Simulation summary

formula & space group & method & result \\
\hline
orthorhombic LaCmAu$_{2}$ & Pmn2$_{1}$, #31 & r2SCAN & maximum atomic magnetic moment μ$_{max}$ 6.94 Bohr magnetons; net magnetization 0.00 T; abs(P(E$_{F}$)) 0.00 %; magnetic energy difference ΔE = E$_{other}$ − E$_{FM}$ (lowest-energy other order) -38 meV per magnetic atom \\
Al6B & P-3m1 & r2SCAN & density 2.76 g/cm³; formation energy ΔE$_{cp}$ relative to the most competing phases 74 meV atom⁻¹; atomization energy per atom 3.90 eV atom⁻¹; Fermi-level density of states 0.33 per eV per atom \\